Calculated properties

According to PBEsol, Mn2Pb (P6_3/mmc) has a theoretical density of 10.73 g cm⁻³, an average nearest-neighbor distance ⟨dNN⟩ of 2.664 Å, a unit-cell parameter a of 4.538 Å, a unit-cell parameter c of 5.501 Å and an average distance from Mn to its 11 nearest neighbors of 2.875 Å.

According to r²SCAN, Li2MgI4 (Cmmm) has a theoretical density of 4.171 g cm⁻³, an average nearest-neighbor distance ⟨dNN⟩ of 2.955 Å, a unit-cell parameter a of 8.553 Å, a lattice constant b of 12.04 Å, a unit-cell parameter c of 4.220 Å and a mean distance between the magnesium site and the 6 closest atoms of 2.938 Å.

At the r²SCAN level, MgGeBi2 (I-42d) shows a theoretical density of 6.236 g cm⁻³, an average nearest-neighbor distance ⟨dNN⟩ of 2.783 Å, a unit-cell parameter a of 6.608 Å, a unit-cell parameter c of 12.56 Å and a mean distance between the bismuth site and the 4 closest atoms of 2.816 Å.

At the r²SCAN level, TiNbMn2 (P4/mmm) shows a theoretical density of 7.581 g cm⁻³, an average nearest-neighbor distance ⟨dNN⟩ of 2.610 Å, a unit-cell parameter a of 3.018 Å, a unit-cell parameter c of 6.027 Å and a mean distance between the titanium site and the 8 closest atoms of 2.608 Å.